Simulation summary

coincidence interface of Rh(111) with Ta-terminated WC-type TaN(0001), surface cell ratio 16:13, misorientation 13.9°, ε1 = 1.5% and ε2 = 1.5% in TaN
functional: DFT-r2SCAN
remark: this method missed its lab check; an idealized interface; its electronic or magnetic state is unsure
work of adhesion: 5.80 J/m²

CuAu-ordered GaAlAs2 [P-4m2], Ru on Ga's site, an ordered alloy
functional: DD-RSH-CAM
remark: less sure for a partly filled d or f shell
transition level above valence band (+1/0): 0.78 eV
transition level below conduction band (+1/0): 1.25 eV
transition level above valence band (0/-1): 1.22 eV
transition level below conduction band (0/-1): 0.81 eV
transition level above valence band (-1/-2): 1.64 eV
transition level below conduction band (-1/-2): 0.39 eV

B incorporated at one Si lattice site in the surface plane of CoSi2(110) with mixed Co–Si termination
functional: RPBE on rescaled rev-vdW-DF2 geometries
remark: the same calculation in rev-vdW-DF2 missed its lab check on pure metals
substitution energy (B taken from gaseous BH3 minus 3/2 H2, Si returned to solid Si): 0.29 eV
segregation energy (from the like site 3.8 Å deep, negative if this site is favored): -0.23 eV

unsupported 5-cation-layer ZrO2 (-111) slab cleaved from the monoclinic P21/c phase, 1 O per face in a 44 Å² surface unit cell, each replaced with 2 F
functional: one-shot HSE06 on r²SCAN+rVV10 orbitals and geometries
remark: this method missed its lab check; the k-mesh can miss a band edge
ionisation energy (from the bulk band edge, mean of both faces): 8.07 eV

the gas-phase reaction GaMe2(OSiMe3) → GaMe2 + OSiMe3
functional: r²SCAN-D4//PBE0-D3(BJ)
remark: not checked against measurements
bond dissociation enthalpy at 298 K: 449.7 kJ/mol

ZnI2 [I41/acd]
functional: RPBE//rev-vdW-DF2
remark: not checked against measurements
harmonic enthalpy of formation at 298 K (from solid Zn and I2 gas at 1 bar): -0.622 eV/atom

O at the Mo/TaN coincidence phase boundary, (110) plane of Mo against the Ta-terminated (0001) plane of WC-type TaN, 1.05 nm² of interface per solute atom, surface cell ratio 15:14, relative rotation 0.4°, residual TaN strain 1.4% / -0.7%
functional: DFT-PBEsol
remark: the same calculation in r2SCAN missed its lab check; an idealized interface, with no sites tried inside the TaN
Rice-Wang change in the work of separation per solute atom (negative if embrittling) (solute on the Mo fracture surface): -1.71 eV

solid Ti2(C4H10Se2)Cl8 (C4H10Se2 has SMILES CC[Se][Se]CC), molecular crystal structure, sp. gr. P3121, primitive cell containing 3 f.u.
functional: rev-vdW-DF2
density: 2.192 g/cm³
lattice constant a: 12.083 Å
lattice constant c: 10.701 Å
lowest optical phonon wavenumber at Γ: 12 cm-1

gas-phase reaction Si(nPr)(NMe2)3 → Si(NMe2)3 + nPr
functional: ωB97M-V//PBE0-D3(BJ)
bond dissociation enthalpy at 298 K: 381.8 kJ/mol
Gibbs energy of reaction at 298 K and 1 bar: 317 kJ/mol
Gibbs energy of reaction at 500 K and 1 bar: 272 kJ/mol
Gibbs energy of reaction at 700 K and 1 bar: 228 kJ/mol

attack by H2O2, with retention of its O–O bond, that ruptures the Si–O bond of a Si(OH)3-OSiH3 cluster representing SiO2 in aqueous medium, 3 extra explicit H2O, [etchant] = 1 M, associative pathway
functional: ωB97M-V/C-PCM//B3LYP-D4
remark: this method missed its lab check
Gibbs energy barrier at 25 °C (largest rise from the reactants or any minimum reached first): 88.4 kJ/mol
log10 of the Eyring rate per bond in s⁻¹ (25 °C, 1 mol/L of etchant): -2.7

Al0.25Ga0.75N/Si3N4 heterostructure formed on the polar surfaces of Al0.25Ga0.75N, N atom (bonded to 3 Ga at 1.86 to 1.87 Å; 5.6 Å from the defect's centre; 0.8 Å into the Al0.25Ga0.75N from the interface at the N face (000-1) of Al0.25Ga0.75N) at an N vacancy (charge -1; 1.4 Å into the amorphous Si3N4 from the interface at the N face (000-1) of Al0.25Ga0.75N) in a stack
functional: HSE06 ΔSCF
remark: atoms' shifts narrowly missed their lab check; one small model of the interface; not converged with the cell's size
core-level N 1s binding-energy shift (relative to the same atom without the defect): -0.40 eV

4H-SiC(000-1), with one F on each top C atom, etch step F2(g) → F (near the surface, with no covalent bond to it) + F (on its neighbour Si), with the surface's C-Si parted (the first reaction of F2 near the C-Si back bond of (*Si)3CF), surface unit cell of 0.98 nm²
functional: RPBE//r²SCAN+rVV10
remark: not checked against measurements; on the hexagonally stacked one of this polytype's two terraces
adsorption energy before reaction (negative if bound): 0.06 eV
reaction energy (from the separated reactants to the product): 0.33 eV

bare α-quartz SiO2(0001), closed by siloxane bridges, band of the symmetric C-H stretch of CH3 bonded to C (4 modes per cell) at the reacting site after the step Hf(NEtMe)4 → Hf(NEtMe)3* + NEtMe*, 1.4 nm² supercell
functional: r²SCAN+rVV10
remark: such values missed their lab check in r2SCAN+rVV10; the product may have lower forms
harmonic wavenumber (intensity-weighted mean): 3016 cm-1
anharmonic wavenumber (Morse estimate): 2887 cm-1
harmonic wavenumber with D in place of H: 2166 cm-1

an O vacancy near the interface of SiO2 on the polar faces of 4H-SiC, 3.1 Å into the amorphous SiO2 from interface 1, the Si face, (0001), of 4H-SiC against SiO2, at a site bonded to 2 Si
functional: DFT-HSE06
remark: one site in one model; this method missed its lab check; includes rebonding
mass-weighted displacement ΔQ between the charge states (+2/0): 12.5 amu^½ Å

gas-phase dissociative ionization e⁻ + AlHEt2 → AlEt2⁺ + H + 2 e⁻
functional: B2GP-PLYP-D3(BJ)//ωB97X-D3(BJ)
remark: not checked against measurements
thermochemical threshold energy at 0 K: 9.50 eV

layered hexagonal GaN alloyed with Dy (25% of the cation sublattice), flat layers imposed, 0 GPa, Ga36Dy12N48 quasirandom supercell, single configuration
functional: DFT (LDA)
remark: not checked against measurements
lattice constant a: 3.453 Å
lattice constant c: 4.714 Å

β-Si3N4(10-10) with 4.5 NH2 and 4.5 NH per nm², Hf atom (in Cl3Hf; bonded to 3 Cl, and to 2 N of the surface) of the adsorbed product of the step N-H* + HfCl4 → N-HfCl3* + HCl, coverage 0.76 per nm²
functional: r²SCAN ΔSCF on r²SCAN+rVV10 geometries
remark: not checked against measurements; the product may have lower forms; less sure, as electrons probably drifted into a level that the hole pulls down; less sure for a transition metal in a compound
core-level Hf 4f7/2 binding-energy shift (relative to Hf bonded to 4 Cl in gaseous HfCl4): -3.11 eV
final-state (screening) part of the Hf 4f7/2 shift (relative to Hf bonded to 4 Cl in gaseous HfCl4): -1.19 eV

GaP, interstitial Cl (Cl_i) diffusion, path: the lowest for long-range travel, charge +1
functional: DFT-HSE06
remark: not checked against measurements
migration barrier: 1.28 eV

surface reaction NH3* + Cl* → NH2* + HCl* on the Si-terminated (112) surface of tetragonal MoSi2
functional: harmonic transition-state theory on rev-vdW-DF2
remark: this method missed its lab check on barriers
log10 of the backward rate constant in s⁻¹ (300 °C, per site at unit coverages): 12.5

Zn_i in a-C:H with 36 at.% H, q = 0 e, averaged over the simulation cells
functional: HSE06 on r²SCAN geometries
remark: not checked against measurements; the glass is a bond-switching model; a lower path may be missing
barrier to migrate 10 Å from its lowest site: 2.11 eV

the gas-phase reaction Rh(allyl)(C2H4)2 + H2 → RhH(C2H4)2 + propene
functional: CCSD(T)//PBE0-D3(BJ)
remark: not checked against measurements
reaction enthalpy at 298 K: 77.4 kJ/mol

unsupported (001) nanosheet comprising 6 cationic layers of orthorhombic Pca21-HfO2, polar c axis, 1×2 cell, 2 OH⁻ on the P+ face, 2 H⁺ on the P− face and 1 Ti_Hf per 52 Å², Ti in the P− surface cation layer
functional: r²SCAN on r²SCAN+rVV10 geometries
remark: the same calculation in r2SCAN+rVV10 missed its lab check
segregation energy from the film's middle (negative if favorable): -0.630 eV per Ti

amorphous HfO2 with 6.7 OH/nm², methoxo(methyl)bis(methylcyclopentadienyl)hafnium adsorbed on a full inhibitor layer of bis(dimethylamino)dimethylsilane (bound by SiMe2(NMe2)2 + H* → SiC4H12N* + C2H7N; 1.7 per nm²), supercell area 1.19 nm², p_gas = 10 Pa
functional: transition-state theory on rev-vdW-DF2//r²SCAN+rVV10
remark: not checked against measurements; one patch of a glass that a learned potential made; with estimated vibrations
log10 of the equilibrium fractional coverage by the intact molecule, ignoring reactions (250 °C): -10.3

wet-etch step in which HF in water breaks the Si-O bond of the SiO2 cluster model Si(OSiH3)2Cl-OSiH3, 3 extra explicit H2O, [etchant] = 1 M, associative pathway
functional: r²SCAN-D4/SMD//B3LYP-D4
remark: this method missed its lab check; the change with temperature is unreliable
log10 of the Eyring rate per bond in s⁻¹ (80 °C, 1 mol/L of etchant): 3.3